Computed values

| compound | symmetry | case | method | remark | result |
|---|---|---|---|---|---|
| YGe2 | P6/mmm | on the lattice of YSi2 | HSE | - | mean density of states in a window of roughly ±0.2 eV centred on E_F 0.511 states/eV per atom; average Fermi velocity 7.214 10⁵ m/s |
| strontium metaniobate | C2/m | - | MACE-MPA-0+D3(BJ) (machine-learned potential) | - | formation energy from the elements -3.0 eV atom⁻¹ |
| Au3B2 | R-3c | - | GGA-PBEsol | - | mean density of states in a window of roughly ±0.2 eV centred on E_F 0.260 states/eV per atom |
| Sr2Fe3O5 | Cmmm | on the lattice of Sr2Cu3O5 | HSE | doubtful: it relaxed to a cell whose proportions differ from the given one's by over 8% | calculated band gap E_g 0.8 eV |
| AgHg2GaSe4 | I-42m | - | r²SCAN | - | unit-cell edge length a 6.093 Å; unit-cell edge length c 11.71 Å; density 6.837 g/cm³; ⟨d_NN⟩ 2.517 Å; mean interatomic distance between selenium and its 4 nearest neighbouring atoms 2.608 Å |
| hexagonal diamond elemental silicon | P6_3/mmc | biaxially strained by +2% in the (11-20) plane, cell otherwise fixed | LDA | - | lowest Γ-point phonon frequency excluding acoustic modes (imaginary reported as negative) 103.8 1/cm |
| Ba2LuPO6 | Fm-3m | biaxially strained by +1.6% in the (001) plane, cell otherwise fixed | optPBE-vdW | without LO-TO splitting | highest-frequency Γ mode without LO–TO splitting 684 1/cm |
| Li4AgCl5 | R-3m | - | r²SCAN | - | lowest Γ-point phonon frequency excluding acoustic modes (imaginary reported as negative) 47.93 1/cm; average high-frequency dielectric constant 3.104; n_∞ (orientational average) 1.762; Δn (n_e − n_o) 0.000 |
| wurtzite magnesium selenide | P6_3mc | - | GGA-PBEsol | - | lowest Γ-point phonon frequency excluding acoustic modes (imaginary reported as negative) 53.86 1/cm; mean phonon thermal conductivity κ_ph at a temperature of 300 K 16.05 W/mK; lattice contribution to the thermal conductivity normal to the c axis at 300 K 15.10 W/mK; lattice contribution to the c-axis thermal conductivity at 300 K 17.94 W/mK; κ_l,avg (300 K, no isotope scattering) 17.10 W/mK |
| BaAg2GeSSe3 | P1 | under uniaxial strain of +1% in the [100] direction | HSE | - | mean atomic volume 27 A^3/atom |
| CoIr3Ni | Cm | - | GGA-PBEsol | - | magnetization M 0.3 Bohr magnetons per atom |
| ScFBrI | R3m | - | SevenNet-l3i5+D3(BJ) (machine-learned potential) | without LO-TO splitting | highest-frequency Γ mode without LO–TO splitting 313 1/cm |